B2 rhodium aluminide (Pm$\bar{3}$m, #221) / SOGGA / volume: 13.0 Å³ per atom
ScBiSe (P4/nmm) / DFT-HSE06 / density of states within about 0.2 eV of the Fermi level: 0.395 states/eV per atom
LaIr2GeSi (I4mm) / DFT-r2SCAN / density of states within about 0.2 eV of the Fermi level: 0.326 states/eV per atom
Sr$_{3}$Si$_{5}$ (P31m, #157), neutral helium at an interstitial site ($\mathrm{He_{i}}$), 24 atoms per supercell, pure elements as reference / DFT-HSE06 (remark: doubtful: it includes the strain energy of another functional's geometry) / formation energy: 0.42 eV
La2Ir4GaSi3 (C222), Ca substituting for La, 1 in 6 / BEEF-vdW / density of states within about 0.4 eV of the Fermi level: 0.522 states/eV per atom
(111)-oriented Pd$_{2}$Ni$_{6}$N surface (Fm$\bar{3}$m, #225), film thickness 4.2 Å / PBEsol+DMFT / calculated band gap: 0.00 eV
ScVAu$_{4}$ (P4/mmm, #123), silver at the gold position ($\mathrm{Ag_{Au}}$) (next to 5 Au, 4 Sc and 1 V), 1-in-16 replacement / WC / density of states within about 0.4 eV of the Fermi level: 0.618 states/eV per atom / spin polarisation near the Fermi level: 45.90 % / net spin moment of the cell: 7.156 μB / largest spin moment on one atom: 1.981 μB
(100)-oriented ZrAg$_{5}$ surface (C2/m, #12), film thickness 13.1 Å / DFT-r2SCAN / work function: 4.35 eV